DFT results

HSE06 with spin–orbit coupling run on BaCaAs2 [No. 187], n-type conduction finished: maximum power factor per unit relaxation time (PF/τ) at 300 K = 4.1 ×10¹⁰ W/(m K² s), maximum power factor per unit relaxation time (PF/τ) at 600 K = 13 ×10¹⁰ W/(m K² s), maximum power factor per unit relaxation time (PF/τ) at 900 K = 32 ×10¹⁰ W/(m K² s)
HSE06 with spin–orbit coupling run on calcite-type MgCO3, n-type conduction finished: maximum power factor per unit relaxation time (PF/τ) at 300 K = 8.2 ×10¹⁰ W/(m K² s), maximum power factor per unit relaxation time (PF/τ) at 600 K = 21 ×10¹⁰ W/(m K² s), maximum power factor per unit relaxation time (PF/τ) at 900 K = 33 ×10¹⁰ W/(m K² s)
r2SCAN with spin–orbit coupling run on CdZn4Te4Se [Imm2], holes finished: maximum power factor per unit relaxation time (PF/τ) at 300 K = 5.7 ×10¹⁰ W/(m K² s), maximum power factor per unit relaxation time (PF/τ) at 600 K = 15 ×10¹⁰ W/(m K² s), maximum power factor per unit relaxation time (PF/τ) at 900 K = 26 ×10¹⁰ W/(m K² s)
HSE06 with spin–orbit coupling run on Ba2ZnAs2 [Ibam], holes finished: maximum power factor per unit relaxation time (PF/τ) at 300 K = 26 ×10¹⁰ W/(m K² s), maximum power factor per unit relaxation time (PF/τ) at 600 K = 48 ×10¹⁰ W/(m K² s), maximum power factor per unit relaxation time (PF/τ) at 900 K = 62 ×10¹⁰ W/(m K² s)
r2SCAN with spin–orbit coupling run on BeZnSn2As4 [I-4], electrons (remark: The undoped crystal's own electrons and holes change the coefficient by 10 μV/K or more up to 10¹⁸ per cm³ at 900 K, and the second set's often at heavier doping and lower temperature too. Those values hang on the gap, and on giving electrons and holes the same relaxation time. r2SCAN usually makes a gap too narrow. HSE06 gives these bands a gap of 1.09 eV) finished: maximum power factor per unit relaxation time (PF/τ) at 300 K = 12 ×10¹⁰ W/(m K² s), maximum power factor per unit relaxation time (PF/τ) at 600 K = 44 ×10¹⁰ W/(m K² s), maximum power factor per unit relaxation time (PF/τ) at 900 K = 82 ×10¹⁰ W/(m K² s)
r2SCAN with spin–orbit coupling run on C3H4AgN3 [No. 33], n-type conduction finished: peak thermoelectric power factor per relaxation time at 300 K for a thermopower magnitude of 100 μV/K or more = 12 ×10¹⁰ W/(m K² s)
HSE06 with spin–orbit coupling run on Cu2ZnSnTe3Se [No. 8], holes finished: maximum power factor per unit relaxation time (PF/τ) at 300 K = 4.8 ×10¹⁰ W/(m K² s), maximum power factor per unit relaxation time (PF/τ) at 600 K = 19 ×10¹⁰ W/(m K² s), maximum power factor per unit relaxation time (PF/τ) at 900 K = 40 ×10¹⁰ W/(m K² s)
r2SCAN with spin–orbit coupling run on KLi6TaO6 [No. 166], n-type conduction finished: maximum power factor per unit relaxation time (PF/τ) at 300 K = 11 ×10¹⁰ W/(m K² s), maximum power factor per unit relaxation time (PF/τ) at 600 K = 10 ×10¹⁰ W/(m K² s), maximum power factor per unit relaxation time (PF/τ) at 900 K = 8.0 ×10¹⁰ W/(m K² s)